First-principles data

## ZrSn2S5Se (space group P3m1), under biaxial strain of +1.6% in the (0001) plane
HSE06+D3(BJ) results
computed minimum direct energy gap: 1.985 eV
strain energy: 5.757 meV per atom
half-trace of the in-plane stress tensor (compression negative): 2.538 GPa

## AuGaSTe (space group Cc)
HSE06 results
computed minimum direct energy gap: 2.486 eV
reciprocal of the direction-averaged inverse hole effective mass: 0.575 m_0
polycrystalline shear modulus in the Voigt-Reuss-Hill approximation: 13.28 GPa
aggregate Young's modulus Y (VRH): 33.06 GPa
ν (Hill average): 0.245
longitudinal sound velocity v_l (polycrystalline): 2.444 km/s